Sr2TlSbO6 in R-3, neutral O vacancy, 30-atom cell, from the pure elements | DFT-r2SCAN | formation energy: 2.73 eV
NaCu3ZrTe2S2 in #35 | DFT-PBEsol | transverse speed of sound in a polycrystal: 2.076 km/s | elastic Debye temperature: 243.9 K